DFT results

In on N's site in Ta5N6 [P63/mcm] was studied in DFT (r2SCAN), where its net Bader charge of indium equals 1.05 e, its In magnetic moment equals 0 μ_B, its V_rel equals 9.6 Å^3, its minimum In-N distance equals 2.24 Å and its minimum In-Ta distance equals 2.76 Å. A surface In atom (bonded to 3 P, and to In of the adsorbate; level with the adsorbate-free surface's top heavy atom) beside reacted InMe3 (split into C2H6In (on In and P) and CH3 (on P)) on clean InP(110) (coverage 0.68 per nm²) was studied in r2SCAN on r2SCAN+rVV10 geometries (remark: other products may be lower), where its Bader atomic charge q(In) in the electronic ground state equals 0.57 e and its Bader charge on core-ionised In, counting the hole's positive charge equals 0.70 e. The Ag–In complex (Ag_Zn–In_Zn) in wurtzite ZnO [#186] (charge 0, atom: In with 4 O at 2.03 to 2.07 Å, part of the defect) was studied in DFT (r2SCAN), where its ground-state q_Bader(In) equals 1.80 e. (111) cleavage with In replacing Cu atoms at the fracture plane in Cu [#225] (9.04 In per nm² or 1 per 2 primitive cells of the plane, neutral cell, cut between atomic planes 2.06 Å apart, with In in the crystal before cleaving) was studied in DFT (r2SCAN), where its net Bader charge of indium equals 0.31 e, its minimum In-Cu distance equals 2.527 Å and its dilation normal to the plane of the sheet equals 0.52 Å. An In atom (bonded to 3 Cl, and to 3 Ir of the surface) of intact adsorbed InCl3 on p(2×2)-O/Ir(111) (0.25 ML, fcc hollow) (coverage 0.98 per nm²) was studied in r2SCAN on r2SCAN+rVV10 geometries (remark: partly dissociated, with a bond stretched by over 18%), where its Bader atomic charge q(In) in the electronic ground state equals 1.32 e, its Bader charge on core-ionised In, counting the hole's positive charge equals 1.46 e and its adsorbate's uptake of Bader electrons in response to core ionisation (overstates the charge transfer) equals 0.86. In incorporated on the Al sublattice (In_Al) in Al₃Ru₂ [#139] (the lowest of the inequivalent sites) was studied in DFT (r2SCAN), where its net Bader charge of indium equals 0.48 e, its In magnetic moment equals 0 μ_B, its V_rel equals 6.9 Å^3, its minimum In-Ru distance equals 2.70 Å and its minimum In-Al distance equals 2.82 Å. Within DFT (r2SCAN), vacancy-mediated In diffusion in TiC [#225] (on C's site, paired with a vacancy of C) is found to have a Bader atomic charge of indium in the transition-state configuration of 0.01 e, an In magnetic moment at the saddle point of 0 μ_B, a relaxation volume ΔV_rel at the transition state of 23.0 Å^3, a minimum In-C distance at the transition state of 2.25 Å and a minimum In-Ti distance at the transition state of 2.45 Å. Vacancy-mediated In diffusion in AlRu [#221] (on Al's site, paired with a vacancy of Al) was studied in DFT (r2SCAN) (remark: a structure wasn't relaxed in its final electronic state; in the lowest pair an atom of Ru has filled the Al vacancy and left its own site empty), where its Bader charge on In in the most stable configuration equals 0.44 e, its local magnetic moment on In in the most stable configuration equals 0 μ_B, its defect relaxation volume in the ground state equals 5.2 Å^3, its nearest indium-ruthenium separation in the lowest-energy state equals 2.62 Å and its nearest indium-aluminum separation in the lowest-energy state equals 2.93 Å. In incorporated on the B sublattice (In_B) in ZrB₂ [#191] was studied in DFT (r2SCAN), where its net Bader charge of indium equals -0.54 e, its In magnetic moment equals 0 μ_B, its V_rel equals 18.9 Å^3, its minimum In-B distance equals 2.11 Å and its minimum In-Zr distance equals 2.68 Å. Within DFT (r2SCAN), In on Ga's site next to a vacancy of Ga in wurtzite GaN [P63mc] (charge -3, atom: In with 4 N at 2.03 to 2.16 Å, part of the defect) is found to have a ground-state q_Bader(In) of 1.53 e. Within r2SCAN on r2SCAN+rVV10 geometries, a surface In atom (bonded to 5 O; 1.5 Å below the adsorbate-free surface's top heavy atom) beside the adsorbed product of the step O-H* + GaEt3 → O-GaEt2* + C2H6 on hydroxylated bixbyite In₂O₃(111) surface with 3.4 bridging OH groups per nm² (coverage 0.56 per nm²) (remark: the product may have lower forms) is found to have a Bader atomic charge q(In) in the electronic ground state of 1.88 e and a Bader charge on core-ionised In, counting the hole's positive charge of 2.28 e. Vacancy-mediated In diffusion in Al₂Au [#225] (on Al's site, paired with a vacancy of Al) was studied in DFT (r2SCAN), where its Bader charge on In in the most stable configuration equals 0.52 e, its local magnetic moment on In in the most stable configuration equals 0 μ_B, its defect relaxation volume in the ground state equals 5.4 Å^3, its nearest indium-gold separation in the lowest-energy state equals 2.71 Å and its nearest indium-aluminum separation in the lowest-energy state equals 3.03 Å. Within DFT (r2SCAN), In on N's site in ZrN [Fm-3m] is found to have a net Bader charge of indium of -1.35 e, an In magnetic moment of 0 μ_B, a V_rel of 21.5 Å^3, a minimum In-Zr distance of 2.54 Å and a minimum In-N distance of 3.30 Å.